Formula & Case & Functional & Remark & Bulk energy difference ΔE (equally strained parent crystal minus unstrained monoclinic P21/c) [meV per cation] \\
\hline
slab model of the orthorhombic Pca21 Hf0.5Zr0.5O2 (011) surface (free-standing, 8 cation layers) & polar axis c, Hf and Zr in alternate planes, at -3% biaxial strain, bare & HSE06 on r²SCAN+rVV10 geometries & not checked against measurements & 141.5 \\